Q: What does transition-state theory on ωB97M-V//r2SCAN+rVV10 give for the reaction O-[C4H12NSi]* + Ru(EtCp)(dmpd) → O-Ru(EtCp)* + [C4H12NSi]dmpd (Ru(EtCp)(dmpd) = (2,4-dimethylpentadienyl)(ethylcyclopentadienyl)ruthenium) at a full inhibitor layer of bis(dimethylamino)dimethylsilane (bound by SiMe2(NMe2)2 + H* → SiC4H12N* + C2H7N; 2.1 per nm²) on amorphous SiO2 with 4.1 OH per nm² (1.45 nm² cell, gas at 10 Pa) (remark: not checked against measurements; from a constrained structure, not a true saddle; one patch of a glass that a learned potential made; the final products' energy is unknown; the slab has a lower form; with estimated vibrations)?
A: The base-10 logarithm of the per-site net rate in s⁻¹ at 150 °C, assuming no competing reactions is -37.9, the base-10 logarithm of the per-site net rate in s⁻¹ at 250 °C, assuming no competing reactions is -31.0 and the base-10 logarithm of the per-site net rate in s⁻¹ at 350 °C, assuming no competing reactions is -26.2.

Q: What does transition-state theory on ωB97M-V//r2SCAN+rVV10 give for the reaction Hf(NEtMe)4 → HfC12H32N4(H)* (in which the surface's O-H bond parts, with what it took from the surface in brackets; Hf(NEtMe)4 = tetrakis(ethylmethylamido)hafnium) on amorphous Al2O3 with 7.2 OH per nm² (2.22 nm² cell, gas at 10 Pa) (remark: r2SCAN+rVV10 missed its lab check on sticking probabilities; includes a surface proton's move; no saddle was found; one patch of a glass that a learned potential made; the product can fall back, so it assumes a further step that takes 1 s; the slab has a lower form)?
A: The base-10 logarithm of the per-site net rate in s⁻¹ at 150 °C, assuming no competing reactions is 4.1, the base-10 logarithm of the per-site net rate in s⁻¹ at 250 °C, assuming no competing reactions is 4.0, the base-10 logarithm of the per-site net rate in s⁻¹ at 350 °C, assuming no competing reactions is 1.8 and the base-10 logarithm of the per-site net rate in s⁻¹ at 450 °C, assuming no competing reactions is -0.9.